First-principles data

Within r²SCAN, Hf2AuSb3 (space group P-4m2) (remark: metallic, and in good metals electrons carry most of the heat) is found to have a bulk over shear modulus of 2.41, a longitudinal sound speed of 3.84 km/s, a transverse sound speed of 1.99 km/s, a mean sound speed of 2.22 km/s, a Debye temperature of 234 K and a minimum lattice thermal conductivity of 0.54 W/(m K).